Computed values

phosphosilicate glass with one P to eight Si (modelled as Si32P4O74), one CO2 molecule, at one cell's bottleneck, centred 2.02 Å from the nearest atom of the undisturbed glass, closest contact C to O 2.46 Å
functional: r2SCAN+rVV10
remark: not checked against measurements; the glass is a bond-switching model; bonds of the glass change; what the saddle joins is unconfirmed; the barrier is only a lower bound for its path
activation energy of permeability (peak of the lowest-barrier path across the glass, gas-phase reference): 0.89 eV
percolation barrier for diffusion through the glass, measured from the deepest site: 1.43 eV
ZPE correction to the permeation barrier: 0.05 eV